Calculated properties

crystal, space group, system, functional, length of lattice vector c [Å], density ρ [g cm⁻³], avg. NN distance r_NN [Å], shortest Cu nearest-neighbour distance [Å], largest Cu–ligand distance in the first coordination shell [Å], ε_⊥ (normal to the (10-10) plane) [%]
AuCu5Sn6, P-3m1, +1.5% biaxial strain in the (10-10) plane, PBEsol, 15.46, 8.820, 2.620, 2.506, 2.713, -1.581